Computed values

At the optB88-vdW//r²SCAN+rVV10 level, MoCl5 adsorbed on a full inhibitor layer of butylphosphonic acid (bound by BuPO3H2 + OH* → PC4H10O3* + H2O; 3.4 per nm²), less one molecule per cell, on a-SiO2 with an OH site density of 4.1 sites/nm² (A = 1.45 nm² per cell) (remark: not checked against measurements; one patch of a glass that a learned potential made; the slab has a lower form) shows an adsorption energy for molecular (undissociated) adsorption, negative if favorable of -1.87 eV.